AlB in R-3m | r²SCAN | basal-plane ρe-ph at 300 K: 3.629 μΩ cm | ρph(300 K) along c: 5.815 μΩ cm | electron-phonon interaction constant lambda: 0.489 | average distance an electron travels between collisions at 300 K: 20.36 nm
bct indium, (100) in-plane biaxial strain of +3%, no out-of-plane cell relaxation | HSE06 | calculated band-gap energy: 0.00 eV; vs lab value: unstrained In (I4/mmm): band gap = 0 eV (a metal, no gap)